Calculated properties

Within RPBE, vacancy-mediated diffusion of substitutional Cl paired with a vacancy on the Ru sublattice along the Σ3 (112)[1-10] symmetric tilt boundary of CsCl-type RuAl (remark: not checked against measurements) is found to have a segregation energy from the same defect in bulk RuAl (negative if bound) of -1.50 eV.

diffusion of the interstitial O along the coincidence interface of RuAl(110) with N-terminated TiN(111) (coincidence-site match of 13:21 surface cells, θ = 11.3°, TiN strain 1.7%, -1.2%) was studied in DFT (PBEsol) (remark: the same calculation in r2SCAN missed its lab check; an idealized interface; metastable, as the host can rebuild around the defect), where its segregation energy from the same defect in bulk RuAl (negative if bound) equals -0.55 eV.